r2SCAN+rVV10 predicts that a C atom (bonded to O and Co; one of 4 alike) of intact adsorbed dicobalt hexacarbonyl tert-butylacetylene on Ir(111)-(2×2) with 0.25 ML of O in fcc sites (adsorbate coverage of 0.98 per nm²) (remark: at best metastable, as a reacted form is lower) has a carbon–oxygen bond length of 1.14 Å, a carbon–cobalt bond length of 1.78 Å and a vertical offset Δz from the highest non-H atom of the pre-adsorption surface of 4.1 Å.
DFT-r2SCAN predicts that C on O's site next to Y on Zr's site in HfZrO4 (Pc) (polar orthorhombic phase, Hf and Zr in alternate (001) planes, charge -1, at a 4-fold site of O, C1 symmetry) has a C-O bond distance at the defect site of 1.586 Å and a net integrated spin magnetization of 0 μB.
r2SCAN+rVV10 gives a C atom (in a molecule with no bond to the surface; bonded to O and 2 C; one of 6 alike) of intact adsorbed Ir(acac)3 on hydroxylated α-Al2O3(0001), with 15.3 bridging OH per nm² (coverage 0.73 per nm²) a carbon–oxygen bond length of 1.28 Å, a length of the shortest carbon–carbon bond of 1.40 Å, a C-C bond length (max) of 1.50 Å and a vertical offset Δz from the highest non-H atom of the pre-adsorption surface of 5.9 Å.